Compound  Case  Functional  Remark  Segregation energy from the same sort of site in bulk MoSi2 (negative if bound) (most stable site) [eV]
Ni-substituted (112)[1$\bar{1}$0] STGB (Si site) of C11b MoSi$_2$  solute coverage 1.22 atoms/nm²  DFT-PBEsol  not checked against measurements  -1.15